DFT results

r2SCAN+rVV10 run on pristine p(2×2)-reconstructed Si(100) with buckled dimers, Si atom (in SiH3; bonded to 3 H, and to Si of the surface; one of 2 alike) of reacted Si2H6 (split into 2 × SiH3 (on Si)), areal coverage of 0.85 per square nanometer (remark: other products may be lower) finished: r(Si-H) = 1.49 Å, adsorbate–surface Si–Si bond length = 2.34 Å, height above the topmost non-hydrogen atom of the adsorbate-free surface = 1.9 Å